At the r2SCAN+rVV10 level, amorphous TiO₂/Y₂O₃-doped HfO₂ (11.9 mol% TiO₂ and 8.1 mol% Y₂O₃) (remark: a learned potential made the glass) shows a harmonic phonon specific heat at 100 K of 0.126 J/(g K), a harmonic phonon specific heat at 150 K of 0.190 J/(g K), a harmonic phonon specific heat at 200 K of 0.240 J/(g K), a harmonic phonon specific heat at 250 K of 0.278 J/(g K), a harmonic phonon specific heat at 300 K of 0.305 J/(g K) and a harmonic phonon specific heat at 400 K of 0.340 J/(g K).